When tetragonal Fe1 Ga2 Ir4 Zn1 (P4/mmm, tetragonal) is calculated with DFT-HSE06, the calculated energy gap is 0.0 eV. We ran AM05 on tetragonal Cr1 Ru2 Zn2 (I4/mmm, tetragonal) and found that its calculated energy gap is 0.0 eV. When trigonal As1 Cu1 P1 Zr2 (P3m1, trigonal) (m/n superlattice, m = 4, n = 4) is calculated with DFT-HSE06, the calculated energy gap is 0.0 eV. We ran r2SCAN-L on tetragonal ordered Zr0.5Ti0.5Nb2Cd (P-4m2, tetragonal) (m/n superlattice, m = 1, n = 1) and found that its calculated energy gap is 0.0 eV.